Calculated properties

[r2SCAN+rVV10] clean tungsten (110) surface, inhibitor layer of 1,3-dimethylimidazol-2-ylidene (bound by IMe → C5H7N2* + ½ H2), 1.48 nm² cell, 0.7 molecules per nm²: average length of the C–W bonds anchoring the molecules to the surface = 2.38 Å, average length of the N–W bonds anchoring the molecules to the surface = 2.16 Å, mean qB of the largest adsorbed fragment of each molecule = -1.49 e, change in cell dipole moment relative to the uninhibited surface, positive with the positive end outward = 0.77 e Å